| crystal | functional | interfacial cleavage energy [J m-2] | work of adhesion W_ad (at most 2γ_metal) [J m-2] | contact angle (CA) [deg] | equilibrium interfacial distance d_0 [angstrom] |
|---|---|---|---|---|---|
| film of NiAl(110) on Zr-terminated aluminium diboride-structured ZrB2(0001) | r²SCAN+rVV10 | 3.96 | 3.96 | 11 | 2.44 |